DFT results

Task: estimate the DFT-LDA result for SrTiF$_6$ (R-3m).
Answer: bulk modulus 95 GPa

Q: What does hybrid DFT (HSE06) give for Sr$_2$AgO$_2$I (R-3m) (on the lattice of Sr2AgO2Br)?
A: The mean electron mass is 0.81 m_e.

Q: What does DFT (r2SCAN) give for CdZnGeO$_4$ (P2/m)?
A: The mean distance from the Ge site to its 6 nearest neighbours is 1.924 Å.

Task: estimate the DFT-LDA result for CdZn4S2Se3 (Imm2).
Answer: energy of formation -0.73 eV/atom